Calculated properties

According to PBEsol ΔSCF on r2SCAN+rVV10 geometries, a surface Co atom (bonded to 9 Co, and to N and Si of the adsorbate; 0.2 Å above the adsorbate-free surface's top heavy atom; one of 2 alike) beside reacted SiH(NMe2)3 (split into C6H18N3Si (on Co) and H (on Co)) on bare Co(0001) (coverage 1.19 per nm²) (remark: its lab check passed, but had no case like this; other products may be lower; about the mean of a spin-split line) has a Co 2p3/2 chemical shift referenced to the substrate's own Co 2p3/2 line of -0.08 eV.

According to RPBE ΔSCF on r2SCAN+rVV10 geometries, a surface Co atom (bonded to 7 Si, and to Ga of the adsorbate; 0.6 Å below the adsorbate-free surface's top heavy atom) beside reacted GaEt3 (split into C4H10Ga (on Co and Si) and C2H5 (on Si)) on CoSi2(111) (bare, Si-Co-Si termination) (surface coverage 0.91 nm⁻²) (remark: its lab check passed, but had no case like this; other products may be lower) has a Co 2p3/2 chemical shift referenced to the substrate's own Co 2p3/2 line of -0.22 eV.